Computed values

Q: What does r2SCAN-D4//ωB97X-D3(BJ) give for the gas-phase abstraction Cu(hfac)(vtms) + CH3 → Cu(Si(CH2)(CH3)2(CHCH2))(hfac) + CH4 (hfac: hexafluoroacetylacetonate, vtms: vinyltrimethylsilane, SiC5H12) (remark: the same calculation in ωB97M-V missed its lab check on transition metals' reaction enthalpies)?
A: The reaction enthalpy at 298 K is -7.3 kJ/mol.

Task: estimate the PW6B95-D3(BJ)//ωB97X-D3(BJ) result for the gas-phase ligand exchange SnHCl + SiH4 → SnH2 + SiH3Cl (remark: not checked against measurements).
Answer: reaction enthalpy at 298 K 53.4 kJ/mol

Q: What does r2SCAN-D4//ωB97X-D3(BJ) give for the homogeneous gas-phase protolytic reaction between GeH4 and HBr producing GeH3Br and H2?
A: The reaction enthalpy at 298 K is -64.5 kJ/mol.

Q: What does ωB97M-V//ωB97X-D3(BJ) give for the gas-phase ligand exchange Si(CH3)3(N(CH3)2) + GeH4 → SiH(CH3)3 + GeH3N(CH3)2 (remark: not checked against measurements)?
A: The reaction enthalpy at 298 K is 60.0 kJ/mol, the Gibbs energy of reaction at 100 °C and 1 bar is 52.5 kJ/mol, the Gibbs energy of reaction at 200 °C and 1 bar is 50.0 kJ/mol, the Gibbs energy of reaction at 300 °C and 1 bar is 47.4 kJ/mol and the Gibbs energy of reaction at 400 °C and 1 bar is 44.7 kJ/mol.

Task: estimate the PBE0-D3(BJ)//ωB97X-D3(BJ) result for the homogeneous gas-phase protolytic reaction between SiCl3CH3 and HCl producing SiCl4 and CH4.
Answer: reaction enthalpy at 298 K -68.4 kJ/mol

Q: What does PW6B95-D3(BJ)//ωB97X-D3(BJ) give for the gas-phase protolysis Cu(iPr-amd) + CH3CH(CH3)OH → Cu(CH3CH(CH3)O) + HiPr-amd (HiPr-amd: N,N'-diisopropylacetamidine, iPr-amd: N,N'-diisopropylacetamidinate) (remark: the same calculation in ωB97M-V missed its lab check on transition metals' reaction enthalpies)?
A: The reaction enthalpy at 298 K is 49.5 kJ/mol.

Q: What does PBE0-D3(BJ)//ωB97X-D3(BJ) give for the gas-phase reaction Ni(dmap)2 + CH3 → Ni(CH3N(CH3)CH2CH(CH2)O)(dmap) + CH4 (dmap: 1-dimethylamino-2-propoxide) (remark: the same calculation in ωB97M-V missed its lab check on transition metals' reaction enthalpies)?
A: The reaction enthalpy at 298 K is -13.0 kJ/mol.

Q: What does PBE0-D3(BJ)//ωB97X-D3(BJ) give for the gas-phase protolysis W((CH3)3CN)2(N(CH3)2)2 + HI → W((CH3)3CN)2(N(CH3)2)I + HN(CH3)2 (remark: the same calculation in ωB97M-V missed its lab check on transition metals' reaction enthalpies)?
A: The reaction enthalpy at 298 K is -76.3 kJ/mol.

Task: estimate the rev-vdW-DF2//PBE0-D3(BJ) result for the gas-phase reaction CHCCHCCO → CHCCHC + CO (remark: not checked against measurements; a species has a lower, rearranged form).
Answer: reaction enthalpy at 298 K 424.2 kJ/mol

Task: estimate the ωB97M-V//ωB97X-D3(BJ) result for the gas-phase ligand exchange Cu(dmap)2 + AlH(CH3)2 → CuH(dmap) + Al(dmap)(CH3)2 (dmap: 1-dimethylamino-2-propoxide) (remark: not checked against measurements).
Answer: reaction enthalpy at 298 K -90.3 kJ/mol, Gibbs energy of reaction at 100 °C and 1 bar -93.8 kJ/mol, Gibbs energy of reaction at 200 °C and 1 bar -95.9 kJ/mol, Gibbs energy of reaction at 300 °C and 1 bar -98.1 kJ/mol and Gibbs energy of reaction at 400 °C and 1 bar -100.6 kJ/mol

Task: estimate the PBE0-D3(BJ)//ωB97X-D3(BJ) result for the gas-phase reaction CoCp(CO)2 + SiH(OSiH3)3 → CoH(CO)2 + Si(OSiH3)3(cyclo[CHCHCHCHCH]) (second reactant: a molecular model of a hydride; surface modeled: silica) (remark: not checked against measurements).
Answer: reaction enthalpy at 298 K 171.1 kJ/mol

Q: What does PBE0-D3(BJ)//ωB97X-D3(BJ) give for the gas-phase oxidative addition of CH3CH2I to MoBr4 to form Mo(C2H5)Br4I (remark: the same calculation in ωB97M-V missed its lab check on transition metals' reaction enthalpies)?
A: The reaction enthalpy at 298 K is 114.3 kJ/mol.

Task: estimate the r2SCAN-D4//ωB97X-D3(BJ) result for the gas-phase ligand exchange Hf(N(CH3)2)3Cp + AlCl3 → Hf(N(CH3)2)3Cl + AlCpCl2 (remark: not checked against measurements).
Answer: reaction enthalpy at 298 K 9.0 kJ/mol

Q: What does CCSD(T)//ωB97X-D3(BJ) give for the gas-phase ligand-exchange reaction TiHCl3 + AlH3 → TiH2Cl2 + AlH2Cl (remark: not checked against measurements)?
A: The reaction enthalpy at 298 K is 38.4 kJ/mol.

Q: What does PBE0-D3(BJ)//ωB97X-D3(BJ) give for the gas-phase protolysis Ru(C2H5)Cp(CO)2 + CH3CH2OH → Ru(CH3CH2O)Cp(CO)2 + C2H6 (remark: the same calculation in ωB97M-V missed its lab check on transition metals' reaction enthalpies)?
A: The reaction enthalpy at 298 K is 12.4 kJ/mol.

Task: estimate the ωB97M-V//ωB97X-D3(BJ) result for the gas-phase reaction Mo(N(CH3)2)4 + Si2H6 → MoH(N(CH3)2)3 + CH3N(CH3)SiH2SiH3 (remark: not checked against measurements).
Answer: reaction enthalpy at 298 K 37.2 kJ/mol, Gibbs energy of reaction at 100 °C and 1 bar 12.9 kJ/mol, Gibbs energy of reaction at 200 °C and 1 bar 6.7 kJ/mol, Gibbs energy of reaction at 300 °C and 1 bar 0.5 kJ/mol and Gibbs energy of reaction at 400 °C and 1 bar -5.6 kJ/mol